{"formula": "intermetallic WMo", "sg": "Cmmm, no. 65", "case": "+1% (001) biaxial strain", "xc": "GGA-PBEsol", "remark": "doubtful: the k-mesh, or the interpolation on it, may be too coarse", "density of states within about 0.2 eV of the Fermi level [states/eV per atom]": 0.542}
{"formula": "CsCl-type PdLi", "sg": "Pm-3m, no. 221", "xc": "GGA-PBEsol", "density of states within about 0.2 eV of the Fermi level [states/eV per atom]": 0.356, "mean Fermi velocity [10⁵ m/s]": 7.344, "shear modulus (Hill average) [GPa]": 30.29, "Young's modulus (Hill average) [GPa]": 81.16, "elastic constant C11 [GPa]": 103.2, "elastic constant C12 [GPa]": 74.90}
{"formula": "AuGaSSe", "case": "sheet", "xc": "GGA-PBEsol", "density of states within about 0.2 eV of the Fermi level [states/eV per atom]": 0.629}
{"formula": "BiPO2Se2", "sg": "Cmmm, no. 65", "xc": "optB88-vdW", "density of states within about 0.2 eV of the Fermi level [states/eV per atom]": 0.326}
{"formula": "IrNi3Si4", "sg": "Pm", "case": "+0.75% biaxial strain in the (010) plane", "xc": "GGA-PBEsol", "density of states within about 0.2 eV of the Fermi level [states/eV per atom]": 0.268, "energy relative to the unstrained cell [meV/atom]": 0.567, "mean in-plane stress, positive in tension [GPa]": 0.864}
{"formula": "RuZr3Ni2Si3 (ruthenium zirconium nickel silicide)", "sg": "P3m1, no. 156", "xc": "GGA-PBEsol", "remark": "doubtful", "density of states within about 0.2 eV of the Fermi level [states/eV per atom]": 0.245}
{"formula": "Pb3Pt2S4Se", "sg": "Cm, no. 8", "xc": "r2SCAN meta-GGA", "density of states within about 0.2 eV of the Fermi level [states/eV per atom]": 0.392}
{"formula": "intermetallic PdPt2Ni2", "sg": "Imm2, no. 44", "xc": "GGA-PBEsol", "density of states within about 0.2 eV of the Fermi level [states/eV per atom]": 1.609, "spin polarisation near the Fermi level [%]": -49.92, "largest spin moment on one atom [μB]": 0.782}